Simulation summary

CaCSbF (Immm, #71) | r²SCAN | energy of formation -1.33 eV per atom
Y5N4 (P-3m1, #164), no spin | r²SCAN | energy of formation -1.73 eV per atom
SrZrO3 (P21/c) | r²SCAN | energy of formation -3.47 eV per atom [lab value: SrZrO3 (Pnma): formation enthalpy = -1767.3 kJ/mol (298 K)]
SrHf2CoP4 (P21/m, #11) | r²SCAN | energy of formation -1.04 eV per atom
Ta4SiBi2 (I4/mcm, #140), no spin | r2SCAN+rVV10 | energy of formation -0.14 eV per atom
Ni2Mn3O8 (Pmn21, #31) | r²SCAN | energy of formation -1.77 eV per atom
BiNi2ScO6 (R3, #146) | r2SCAN+U | energy of formation -1.84 eV per atom
BiGa3O6 (Pbcm) | r2SCAN+rVV10 | energy of formation -1.94 eV per atom